First-principles data

the gas-phase dissociation WOF4(NHMe2) → WOF3(NHMe2) + F by PBE0-D3(BJ)//ωB97X-D3(BJ) (remark: not checked against measurements) => bond dissociation energy at 0 K 4.86 eV
Cl atom loss from gaseous RuCl2(NH2) to form RuCl(NH2) by CCSD(T)//ωB97X-D3(BJ) (remark: not checked against measurements) => bond dissociation energy at 0 K 3.06 eV
gas-phase dissociation Ru(EtCp)Et(CO) → RuEt(CO) + EtCp by ωB97M-V//ωB97X-D3(BJ) (remark: not checked against measurements) => bond dissociation energy at 0 K 4.11 eV
dissociation of ZrF(OH)<sub>2</sub> into Zr(OH)<sub>2</sub> and F in the gas phase by B2GP-PLYP-D3(BJ)//ωB97X-D3(BJ) (remark: not checked against measurements; a ground state's spin is unsure) => bond dissociation energy at 0 K 6.97 eV
reaction SiCl<sub>2</sub>(PH<sub>3</sub>)(g) → SiCl<sub>2</sub>(g) + PH<sub>3</sub>(g) by CCSD(T)//ωB97X-D3(BJ) (remark: not checked against measurements) => bond dissociation energy at 0 K 0.26 eV
gas-phase dissociation IrMeF2 → IrMeF + F by CCSD(T)//ωB97X-D3(BJ) (remark: not checked against measurements; a ground state's spin is unsure) => bond dissociation energy at 0 K 4.51 eV
gas-phase dissociation W(NtBu)2(NMe2)2 → W(NtBu)(NMe2)2 + NtBu by r2SCAN-D4//ωB97X-D3(BJ) (remark: not checked against measurements) => bond dissociation energy at 0 K 5.42 eV
the gas-phase dissociation PCl2(SH) → PCl(SH) + Cl by r2SCAN-D4//ωB97X-D3(BJ) (remark: not checked against measurements) => bond dissociation energy at 0 K 3.20 eV
gas-phase dissociation CpH → C5H5 (SMILES [C]1=CCC=C1) + H, parent molecule: cyclopentadiene by PBE0-D3(BJ)//ωB97X-D3(BJ) (remark: not checked against measurements) => bond dissociation energy at 0 K 4.79 eV
gas-phase dissociation PO(OMe) → P(OMe) + O by ωB97M-V//ωB97X-D3(BJ) (remark: not checked against measurements) => bond dissociation energy at 0 K 7.24 eV
gas-phase dissociation InMe(NMe2) → InMe + NMe2 by PBE0-D3(BJ)//ωB97X-D3(BJ) (remark: not checked against measurements) => bond dissociation energy at 0 K 1.02 eV
reaction MnO(OH)(g) → MnO(g) + OH(g) by CCSD(T)//ωB97X-D3(BJ) (remark: not checked against measurements) => bond dissociation energy at 0 K 3.74 eV
gas-phase dissociation PCl2(SMe) → PCl2 + SMe by r2SCAN-D4//ωB97X-D3(BJ) (remark: not checked against measurements) => bond dissociation energy at 0 K 2.53 eV
reaction Ag(C<sub>2</sub>H<sub>4</sub>)(g) → Ag(g) + C<sub>2</sub>H<sub>4</sub>(g) by ωB97M-V//ωB97X-D3(BJ) (remark: not checked against measurements) => bond dissociation energy at 0 K 0.09 eV
gas-phase dissociation AlH(vinyl) → AlH + C2H3 by ωB97M-V//ωB97X-D3(BJ) (remark: not checked against measurements) => bond dissociation energy at 0 K 2.20 eV
the gas-phase dissociation AlBr3(py) → AlBr2(py) + Br, py: pyridine by PBE0-D3(BJ)//ωB97X-D3(BJ) (remark: not checked against measurements) => bond dissociation energy at 0 K 4.46 eV